Computed values

Calculations on a neutral Se vacancy (site 1 of 4) in Cd5ZnSe4Te2 (space group Cm) (36-atom cell) with HSE06 yield a mean outward shift of the defect site's first shell of neighbours of -0.294 Å and a largest shift of a host atom of 0.787 Å.